Formula	Case	Functional	Remark	Result
clean Re(0001)	ordered monolayer of the carboxylic acid C13H26O2 (R-COOH → RCOO* + ½ H2, R = dodecyl), 4.36 molecules per nm², 2 per cell	rev-vdW-DF2	-	number of gauche defects in the tails 0 per cell; average number of bonds anchoring the adsorbate to the surface 2 per molecule; mean bond length between adsorbate O and surface Re 2.14 Å
bare (110)-oriented NiAl surface	ordered monolayer of the phosphonic acid C18H39O3P (R-PO(OH)2 → RPO3H* + ½ H2, R = octadecyl), 3.46 molecules per nm², 2 per cell	rev-vdW-DF2	-	number of gauche defects in the tails 0 per cell; average number of bonds anchoring the adsorbate to the surface 2 per molecule; mean bond length between adsorbate O and surface Al 1.90 Å
bare Ti(0001)	ordered monolayer of the phosphonic acid C10H6F17O3P (R-PO(OH)2 → RPO3H* + ½ H2, R = 1H,1H,2H,2H-perfluorodecyl), 2.69 molecules per nm², 1 per cell	rev-vdW-DF2	r2SCAN+rVV10's magnetism here may be an artefact; a packing that reacted further is lower, so the layer may not last; without spin, though the layer may be magnetic	number of gauche defects in the tails 0 per cell; average number of bonds anchoring the adsorbate to the surface 6 per molecule; mean bond length between adsorbate O and surface Ti 2.25 Å
clean Ta(110)	ordered monolayer of the carboxylic acid C7H5F9O2 (R-COOH → RCOO* + ½ H2, R = 1H,1H,2H,2H-perfluorohexyl), 3.72 molecules per nm², 2 per cell	rev-vdW-DF2	a carboxylate has bent over, and binds through its carbon too	number of gauche defects in the tails 0 per cell; average number of bonds anchoring the adsorbate to the surface 7.5 per molecule; mean bond length between adsorbate O and surface Ta 2.18 Å; mean bond length between adsorbate C and surface Ta 2.53 Å